Y3PSe2 (P-3m1), (11-20) surface, 8.0 Å film by rMS-RPBEl → calculated E_gap 0.0 eV
scheelite WSrO₄, (101) surface, 14.8 Å film by hybrid DFT (HSE06) → nearest-neighbor distance averaged over all atoms 1.898 Å, vertical distance between the film's topmost and bottommost nuclei 13.67 Å, shortest nearest-neighbor distance 1.752 Å
orthorhombic Y₄As₃Te (No. 47), I-on-Te substitution, 1 in 4 by DFT (LDA) (remark: doubtful: it includes the strain energy of another functional's geometry) → substitution energy 0.7 eV
rhombohedral Ag₆Pt₇ (No. 166) by hybrid DFT (HSE06) → calculated E_gap 0.0 eV
RuRh8 (I4/mmm), (100) surface, 12.0 Å film by hybrid DFT (HSE06) (remark: doubtful: it includes the strain energy of another functional's geometry) → surface energy γ 2.6 J m⁻²
FeCoPtNi (R3m), (11-20) surface, 7.8 Å film by DFT-PBEsol → surface energy γ 2.3 J m⁻²
orthorhombic InBa₂ (No. 62), (100) surface, 11.7 Å film by DFT (r2SCAN) → E_vac − EF 2.1 eV
Pt6Ga8Ge (R-3), (10-11) surface, 11.8 Å film by DFT (r2SCAN) → E_vac − EF 4.7 eV
tetragonal Pd₆MnHf (No. 123), neutral missing Mn atom, 32-atom cell by DFT (r2SCAN) → DOS within ~0.4 eV of EF 0.713 states/eV per atom, spin polarisation in the vicinity of the Fermi level -2.11 %, total magnetic moment per cell 14.09 Bohr magnetons, maximum local spin moment 4.355 Bohr magnetons
A15 PtNb₃ (No. 223), Ca-on-Pt substitution, 1 in 8 by hybrid DFT (HSE06) → substitution energy 5.6 eV
monoclinic Al₆MoNb (No. 12), (010) surface, 9.7 Å film by DFT (LDA) → net magnetic moment μ 0.0 μ_B/atom
rhombohedral MoHf₄C₃N₂ (No. 166), neutral missing Hf atom (site 1 of 2), 30-atom cell by hybrid DFT (HSE06) → DOS within ~0.4 eV of EF 0.172 states/eV per atom
LaAg8Zn4 (C2/m), neutral Ag interstitial, 26-atom cell by DFT (r2SCAN) → greatest distance moved by any host atom 2.299 Å
Pd2Au3In3 (P31m), neutral Au-on-Pd antisite, 24-atom cell, from the pure elements by PET-OMat-S (machine-learned potential) → E_f 0.8 eV
InHf2Zr3N4 (C2/m) by DFT (r2SCAN) → density ρ 9.146 g/cm^3, nearest-neighbor distance averaged over all atoms 2.243 Å, lattice constant b 3.276 Å, unit cell dimension c 6.596 Å, ∠(a, c) of the conventional cell 104.1 °, average distance d_avg from Zr to the 3 nearest atoms 2.308 Å
tetragonal Zn₄Pd₂Y (No. 136) by HISS → DOS within ~0.4 eV of EF 0.280 states/eV per atom